Q: What does r²SCAN give for an O atom (of a hydroxyl; neighbours Ga at 1.88 Å (which has 4 O), Zn at 2.00 Å (5 O); H at 0.966 Å; 0.97 Å from the defect) at interstitial H (charge +1; as a hydroxyl; nearest metals Ga at 2.4 Å, Zn at 2.4 Å, Ga at 3.0 Å, Zn at 3.1 Å and Zn at 3.5 Å) in amorphous Ga-Zn oxide (Ga:Zn = 1:1) (remark: such values missed their lab check; a learned potential made the glass; the sign means little, as η is near 1)?
A: The ¹⁷O quadrupole coupling C_Q (eQV_zz/h) is -6.71 MHz and the electric field gradient asymmetry parameter is 0.93.

Q: What does RPBE//rev-vdW-DF2 give for the reaction Ni(tmeda)Cl2* → Ni(CH3N(CH2)CH2CH2N(CH3)CH3)Cl2* + H* on Ni/Si-terminated NiSi(111) precovered with 2.6 N(CH3)2 per nm² (1.54 nm² cell, tmeda: tetramethylethylenediamine) (remark: the barrier may be too low, as DFT didn't follow the whole path; may be bound too weakly, as this method favours another spin)?
A: The ETS − E(gas-phase reactant) is 2.96 eV.